Computed values

r2SCAN+rVV10 run on C₁₁H₂₁N₂O₅P (P2₁, #4) finished: E above hull = 195 meV/atom, cohesive energy = 4.43 eV per atom, calculated density = 1.45 g/cc